Simulation summary

We ran r2SCAN with HSE06 band edges on the point defect Co$_{Sc}$ in Al$_{3}$ScC$_{3}$ [P6$_{3}$/mmc] (remark: further charges may be stable) and found that its unpaired electrons (charge -1) is 3 and its unpaired electrons (charge -2) is 2.
When a nearest-neighbor V$_{S}$–V$_{W}$ pair in 2H-WS$_{2}$ is calculated with HSE06 (remark: a lower state of v_S–v_W(-1) may be missing), the net spin moment (charge -1) is 1 μB.
When the (100) surface plane of La$_{3}$SbO$_{7}$ [Cmcm] (La termination above 3 O, from the bulk band edges) is calculated with HSE06, the ionization energy is 3.60 eV.
We ran r2SCAN on the (001) surface plane of CuSbSe [Pnma] (SbSe termination above Cu) and found that its tensile surface stress averaged over directions is -0.2 N/m.
We ran r2SCAN on the neutral point defect V$_{Pd}$ in B2 CuPd [Pm$\bar{3}$m] (Pd-rich growth conditions) and found that its unrelaxed formation energy is 1.58 eV and its change of net moment is 0.0 μB.
We ran r2SCAN+rVV10 on the (110) surface plane of CaSr$_{4}$Te$_{5}$ [I4/mmm] (CaSr4Te5 termination above CaSr4Te5, from the bulk band edges) and found that its ionization energy is 4.67 eV.
We ran r2SCAN+rVV10 on the (001) surface plane of Cu$_{2}$Rb$_{3}$Cl$_{7}$ [Ccce] (2 Cl termination above Rb$_{3}$Cu$_{2}$Cl$_{3}$, from the bulk band edges) and found that its electron affinity is 5.89 eV.
We ran HSE06 on a nearest-neighbor Si$_{Ge}$–V$_{Ge}$ pair in α-quartz GeO$_{2}$ (remark: Si_Ge–v_Ge(-4) may not be converged; Si_Ge–v_Ge can rearrange into a lower defect; shallow levels aren't counted) and found that its lowest stable charge is -4 e.